Compound & Symmetry & Theory & Result \\
\hline
BaP₂TeO₈ & C2/m & r2SCAN & hole mass along the b-axis 1.4 m_0; effective mass of holes in the a direction 3.3 m_0 \\
C14H14OSe & P-1 & r²SCAN+rVV10 & hole eff. mass (7° from [111̄]) 1.9 m_0; hole eff. mass (14° from [11̄1̄]) 17 m_0; hole eff. mass (20° from [101]) 28 m_0 \\
NaTlCaF₆ & P4₂nm & r2SCAN & in-plane (ab) hole effective mass 3.9 m_0 \\
Tl3WF7 & R3m & r²SCAN+U & in-plane (ab) hole effective mass 1.5 m_0; c-axis hole effective mass 3.3 m_0 \\